An O atom (bonded to 2 In and 1 Ga; to 3 In and 1 Ga without the defect; 3.09 Å from the defect) at interstitial H (charge -1; as a hydroxyl; nearest metals Ga at 2.7 Å, Zn at 2.7 Å, In at 2.8 Å, In at 3.0 Å and In at 3.2 Å) in amorphous In-Ga-Zn oxide (In:Ga:Zn = 10:1:1) was studied in HSE06 on r2SCAN geometries (remark: such values missed their lab check; a learned potential made the glass; it may ionize in a larger cell; metals trap two of the electrons, and in HSE06 such forms are almost never as stable as charge +1; includes a lasting rearrangement of the glass), where its ¹⁷O quadrupole coupling C_Q (eQV_zz/h) equals 5.72 MHz.
Within r2SCAN molecular dynamics, the recoil ejection of F from the surface of initially bare cubic TaN(100), then modified (N replaced by 3 F: 1.3 per nm²) (kick along the outward normal to the F atom, which has 1 F-Ta bond to the surface and is outermost, 0.77 nm² cell at 0 K, one trajectory after a recoil of 6.3 eV) (remark: the fragment may still share charge with the slab where its flight was stopped) is found to have a force pulling the F atom back toward the surface at 7.01 fs of 3.35 eV/Å, a force pulling the F atom back toward the surface at 15.27 fs of 2.47 eV/Å, a force pulling the F atom back toward the surface at 23.46 fs of 1.65 eV/Å, a force pulling the F atom back toward the surface at 34.96 fs of 0.79 eV/Å and a force pulling the F atom back toward the surface at 47.8 fs of 0.45 eV/Å.
a near-interfacial O vacancy in the Al2O3/InP(001) heterostructure (In-terminated substrate) (1.1 Å into the amorphous Al2O3 from interface 1, the upper cation-terminated (001) face of InP against Al2O3, at a site bonded to 2 Al + 1 In) was studied in TASK (remark: one site in one model; the same calculation in HSE06 missed its lab check), where its thermodynamic charge transition level ε(+1/0) referenced to the InP valence band maximum equals 1.23 eV.
Within HISS, O interstitial in amorphous Ga-Zn-O (Ga:Zn = 2:1) (mean value over the sites) (remark: a learned potential made the glass; not checked against measurements; a lower hop is often missed) is found to have a lowest single-hop barrier (charge -2, the spare oxide ion moves on) of 1.03 eV.
Within HSE06 (partly with r2SCAN force constants) + T-matrix, In-site Al (AlIn) in wurtzite indium mononitride (neutral charge state) (remark: not checked against measurements) is found to have a lowest resonant phonon-scattering frequency, sharp or broad, from the scattering phase shifts of 5.1 THz.
A Ga atom (bonded to 4 O at 1.79 to 1.87 Å) in amorphous Ga2O3 (defect-free, quenched sample 8) was studied in DFT-r2SCAN (remark: such values missed their lab check; a learned potential made the glass), where its ⁷¹Ga quadrupole coupling constant (C_Q) equals 25.5 MHz and its quadrupole asymmetry parameter η equals 0.74.
The Cl-Al pair (ClC–AlSi) in 4H-carborundum (4H polytype, charge +1, spin 1/2, on the hexagonal site of C and the hexagonal site of Si, about Cs symmetry, nucleus: Si with 4 C at 1.88 to 1.90 Å and 1 Si at 2.62 Å, 2.62 Å from the atom with the most spin, mean of 2 alike) was studied in r2SCAN on HSE06 geometries, where its net unpaired spin inside the atomic Voronoi polyhedron equals 0.049 electrons.
A free-standing 2.96 nm thick (111) film of Ta (Im-3m) (31 atomic layers) was studied in DFT-r2SCAN (remark: magnetic here, unlike the bulk, perhaps spuriously; functionals differ widely on its moments), where its largest local magnetic moment on any atom equals 0.65 μ_B, its minimum local magnetic moment (negative if antiparallel to the largest) equals -0.65 μ_B and its sum of local magnetic moments per 31-atom cell equals 0.00 μ_B.
An N atom (in C12H33HfN4; bonded to 2 C and Hf; one of 3 alike) of reacted Hf(NEtMe)4 (turned into C12H33HfN4 (with H from the slab, on O)) on β-Si3N4 (0001) with surface densities of 6.0 nm⁻² for OH and 6.0 nm⁻² for NH (coverage = 0.67/nm2) was studied in HSE06 ΔSCF on r2SCAN+rVV10 geometries (remark: its lab check passed, but had no case like this; the surface is metastable, as it has a lower form; other products may be lower), where its EB(N 1s) (adsorbate-free surface E_vac = 0, calibrated to one experimental line) equals 403.17 eV and its N 1s binding energy shift relative to the substrate peak equals 0.27 eV.
Within HSE06 on r2SCAN geometries, an O atom (bonded to 1 In and 3 Zn at 1.95 to 2.09 Å) in amorphous multicomponent oxide with In, Ga and Zn cations in a mole ratio of 5:1:6 (quenched sample no. 7, free of defects) (remark: such values missed their lab check; a learned potential made the glass) is found to have a ¹⁷O quadrupole coupling C_Q (eQV_zz/h) of 1.86 MHz.
Within binary-encounter-Bethe (BEB) theory on G0W0 levels//ωB97X-D3(BJ), gaseous BF2Br (name: bromodifluoroborane) (remark: not checked against measurements) is found to have an electron-impact ionization rate constant (Maxwellian EEDF, Te = 2 eV) of 9.1e-17 m³/s, an electron-impact ionization rate constant (Maxwellian EEDF, Te = 3 eV) of 9.4e-16 m³/s, an electron-impact ionization rate constant (Maxwellian EEDF, Te = 5 eV) of 7.3e-15 m³/s and an electron-impact ionization rate constant (Maxwellian EEDF, Te = 10 eV) of 4.4e-14 m³/s.
The Fe-Ge pair (Fe_i–Ge_Si) in diamond cubic elemental silicon (μ_tot(q = +1) = 3 μB, μ_tot(q = 0) = 2 μB) was studied in DD-r2SCAN (remark: the pair isn't bound at some charges; such values missed their lab check), where its Franck–Condon shift dFC in charge state +1, from the geometry of charge state 0 equals 0.10 eV, its dimensionless Huang–Rhys coupling constant S for the defect relaxing in charge state +1 from its charge 0 geometry equals 3.8, its effective harmonic phonon energy of the q = +1 potential energy curve in the +1/0 configuration coordinate diagram equals 26 meV, its Franck–Condon shift dFC in charge state 0, from the geometry of charge state +1 equals 0.10 eV, its dimensionless Huang–Rhys coupling constant S for the defect relaxing in charge state 0 from its charge +1 geometry equals 3.6 and its effective harmonic phonon energy of the q = 0 potential energy curve in the +1/0 configuration coordinate diagram equals 27 meV.